| formula | symmetry | system | method | (+/-) defect level above the top of the valence band [eV] | (+/-) defect level below the bottom of the conduction band [eV] |
|---|---|---|---|---|---|
| BaBi$_{2}$O$_{4}$ | C2/m, monoclinic | substitutional F impurity at the O site (FO), site 4i at 0.34 0 0.58 | DFT-HSE06 | 3.33 | 0.38 |